We ran transition-state theory on rev-vdW-DF2//r2SCAN+rVV10 on (2,4-dimethylpentadienyl)(ethylcyclopentadienyl)ruthenium adsorbed on a full inhibitor layer of acetic acid (bound by AcOH + OH* → C2H3O2* + H2O; 0.7 per nm²) on methyl-terminated amorphous SiO2 with residual OH (2.8 Si-CH3 and 1.4 OH per nm²), a model of SiOCH (lateral cell area 1.45 nm², under 10 Pa of gas) (remark: not checked against measurements; one patch of a glass that a learned potential made; the slab may have a lower form; with estimated vibrations) and found that its log10 of the equilibrium fractional coverage by the intact molecule at 250 °C, ignoring reactions is -9.8.